Calculated properties

Li2HgSiS2Se2 (No. 5) | PBEsol (remark: without LO-TO splitting) | highest Γ-point phonon frequency: 513 1/cm
Ru4NiPdAl4 (Amm2), -1% uniaxial strain along [001] | r2SCAN | volume per atom: 13.2 Å³ per atom
ordered BaScAs0.5P0.5 (No. 74) | HISS | theoretical E_gap: 0.00 eV
Ga3PAs2 (No. 119), biaxially strained by -1.2% in the (001) plane | GFN1-xTB (tight binding) | volume per atom: 23.2 Å³ per atom
Y2IrCuC (P4/mmm), on the lattice of Y2IrAuC | HSE06 | theoretical E_gap: 0.00 eV
rhombohedral zinc indium sulfide (No. 160), biaxially strained by +1.5% in the (0001) plane | PET-OMAD-S+D3(BJ) (machine-learned potential) (remark: without LO-TO splitting) | highest Γ-point phonon frequency: 363 1/cm
CsKRbLaI6 (No. 146) | mBEEF | orientationally averaged effective hole mass (harmonic average): 6.033 m0 | mixing energy relative to CsRb2LaI6 and CsK2LaI6 in the R3 structure: -1.523 meV per atom
CsInS2 (No. 140) | PBEsol on HSE06 bands + SOC | mean mobility of electrons over crystal directions at 300 K: 88.19 cm2/V·s | electron mobility perpendicular to the c axis at 300 K: 74.73 cm2/V·s | μ_e along c at 300 K: 115.1 cm2/V·s